formula & theory & remark & ideal work of separation [J/m²] \\
\hline
P63/mmc La(0001) on I41/a CaWO4(112) & r2SCAN+rVV10 & this method failed a lab check: work of separation & 1.84 \\
I4/mmm MoSi2(001) on Fm-3m LiCl(100) & r2SCAN+rVV10 & this method failed a lab check: work of separation & 0.304 \\